First-principles data

[PBEsol] ordered Ga0.75Al0.25N (#8), uniaxial [001] strain of +1.5%: atomic volume = 11 Å³/atom
[PBEsol] chalcopyrite CuAlSe2 (#122): me* = 0.11 m_0
[HSE06] PbZnS2 (#166), P = 6 GPa: computed minimum direct band gap = 1.614 eV
[PBE0] zinc-blende CdS, P = 6 GPa: computed minimum direct band gap = 2.808 eV; vs expt.: CdS (sphalerite, F-43m) at ambient pressure: band gap 2.4 eV